Simulation summary

Crystal, Space group, System, Method, Remark, Result
tetragonal Hg2CdZnTe4, I-4, -, LDA, -, lowest q = 0 optical phonon frequency ν_opt (minus sign if imaginary) 26.70 cm-1
Hf3Ru2Ni, P4/mmm, -, PBEsol, -, lowest q = 0 optical phonon frequency ν_opt (minus sign if imaginary) 72.65 cm-1
paraguanajuatite (Bi2Se3), -, uniaxial strain ∥ [11-20]: -1.2%, LDA, -, lowest q = 0 optical phonon frequency ν_opt (minus sign if imaginary) 46.00 cm-1
trigonal RbNaHgF6, P312, -, PBEsol, "doubtful: a missing or small moment may come from starting with too little spin, or none", lowest q = 0 optical phonon frequency ν_opt (minus sign if imaginary) 45.21 cm-1
cubic Al2RuCu, Fm-3m, -, BEEF-vdW, -, lowest q = 0 optical phonon frequency ν_opt (minus sign if imaginary) 151.2 cm-1
rhombohedral ordered Sr1.75Ca0.25As, R3m, at the lattice parameters of Sr7CaP4, PBEsol, -, lowest q = 0 optical phonon frequency ν_opt (minus sign if imaginary) 46.60 cm-1
rhombohedral CaCdO2, R-3m, -, LDA, -, lowest q = 0 optical phonon frequency ν_opt (minus sign if imaginary) 137.8 cm-1
Ag2CdSnTe3Se, Cm, -, PET-MAD-S 1.6 (machine-learned potential), -, lowest q = 0 optical phonon frequency ν_opt (minus sign if imaginary) 30.84 cm-1
PdAgO2, Pmmm, -, r²SCAN, -, lowest q = 0 optical phonon frequency ν_opt (minus sign if imaginary) 112.8 cm-1
cubic Ba2MgSeO6, Fm-3m, -, AM05, -, lowest q = 0 optical phonon frequency ν_opt (minus sign if imaginary) 132.3 cm-1
trigonal Ti2Sn3S7Se3, P3m1, uniaxial strain ∥ [11-20]: -1.5%, rVV10, -, lowest q = 0 optical phonon frequency ν_opt (minus sign if imaginary) 14.86 cm-1
hexagonal ordered Sn0.5Ge0.5, P-6m2, -, HISS, -, lowest q = 0 optical phonon frequency ν_opt (minus sign if imaginary) 41.11 cm-1
NbW3, Immm, at 6 GPa, SevenNet-0 (machine-learned potential), -, lowest q = 0 optical phonon frequency ν_opt (minus sign if imaginary) 80.85 cm-1
monoclinic Ta6C5, C2/m, -2% (001) biaxial strain, PBEsol, -, lowest q = 0 optical phonon frequency ν_opt (minus sign if imaginary) 131.9 cm-1
MoSi2-type Ti2Pd, -, "uniaxially strained by -2.25% along [100], zero transverse strain", EAM (force field), -, lowest q = 0 optical phonon frequency ν_opt (minus sign if imaginary) 188.0 cm-1
orthorhombic InGaB2N4, Amm2, uniaxial strain ∥ [010]: +1.2%, r2SCAN+D3(BJ)-ATM, -, "lowest q = 0 optical phonon frequency ν_opt (minus sign if imaginary) 115.3 cm-1; orientationally averaged electronic relative permittivity εr,∞ 5.894; orientationally averaged refractive index in the long-wavelength limit 2.428"
monoclinic BaAg2SnS2Se2, C2, +2% biaxial (001) strain at constant perpendicular cell length, HSE06, -, lowest q = 0 optical phonon frequency ν_opt (minus sign if imaginary) 30.44 cm-1
rhombohedral Ga2Al5As2Sb5, R3m, uniaxial strain ∥ [0001]: +2.4%, HSE06, -, lowest q = 0 optical phonon frequency ν_opt (minus sign if imaginary) 31.35 cm-1
NbS2, R-3m, -1% biaxial strain in the (0001) plane, r2SCAN+D3(BJ), -, lowest q = 0 optical phonon frequency ν_opt (minus sign if imaginary) 228.9 cm-1
orthorhombic ordered W1.5Mo0.5Ru, Cmmm, at the lattice parameters of Nb3MoRu2, PBEsol, -, lowest q = 0 optical phonon frequency ν_opt (minus sign if imaginary) -71.72 cm-1
orthorhombic MnCo, Pmma, -, r²SCAN, -, lowest q = 0 optical phonon frequency ν_opt (minus sign if imaginary) 157.1 cm-1
Pd4AuIn, C2/m, at 9 GPa, PBEsol, -, lowest q = 0 optical phonon frequency ν_opt (minus sign if imaginary) 109.1 cm-1
chalcopyrite CdGeP2, -, -2% (110) biaxial strain, HSE06, -, lowest q = 0 optical phonon frequency ν_opt (minus sign if imaginary) 64.09 cm-1
Ru4Al3In9, P1, -1.2% biaxial strain in the (001) plane, PBEsol, -, lowest q = 0 optical phonon frequency ν_opt (minus sign if imaginary) 43.83 cm-1